{"compound": "boron nitride", "space_group": "P6̄m2", "system": "2D sheet, 3 ML", "method": "rev-vdW-DF2", "cleavage energy [J/m²]": 0.38}
{"compound": "ordered NiPS₁.₅Te₁.₅", "space_group": "Cm", "system": "2D sheet, 2 ML", "method": "rev-vdW-DF2", "cleavage energy [J/m²]": 0.35}
{"compound": "ordered In₀.₅Ga₀.₅S", "space_group": "R3m", "system": "2D sheet, 2 ML", "method": "DFT-LDA", "cleavage energy [J/m²]": 0.19}
{"compound": "2H-TaS2", "space_group": "P63/mmc", "system": "sheet, 4 layers", "method": "PBE+D3(BJ)", "cleavage energy [J/m²]": 0.59}
{"compound": "ordered Sb₂Se₀.₅S₀.₅Te₂", "space_group": "Pm", "system": "2D sheet, 1-layer", "method": "PBE+D3(BJ)", "cleavage energy [J/m²]": 0.41}
{"compound": "In₃Se₂S", "space_group": "Cm", "system": "2D sheet, 2 ML", "method": "PBE+D3(BJ)", "cleavage energy [J/m²]": 0.31}
{"compound": "delta-gallium selenide", "system": "2D sheet, 4 ML", "method": "PBE+D3(BJ)", "cleavage energy [J/m²]": 0.30}
{"compound": "PtSnSe₄", "space_group": "C2/m", "system": "2D sheet, 1-layer", "method": "PBE+D3(BJ)", "cleavage energy [J/m²]": 0.43}